First-principles data

r2SCAN predicts that Ag2SrSnS4 [#12] has an average distance from the Sr site to its 6 nearest neighbors of 2.941 Å.